DFT results

Q: What does DFT (PBE) give for RbAuSe (#63)?
A: The maximum first-shell bond length around rubidium is 4.299 Å.

Q: What does DFT (PBE) give for ordered RbSnCl1.5I1.5 (#47) (under an applied pressure of 0.5 GPa)?
A: The maximum first-shell bond length around rubidium is 4.942 Å and the volumetric change is -2.558 %.

Q: What does DFT (PBE) give for Rb2PtS2 (#71) (under uniaxial strain of -2.4% in the [100] direction)?
A: The maximum first-shell bond length around rubidium is 4.289 Å and the average lateral strain is 0.659 %.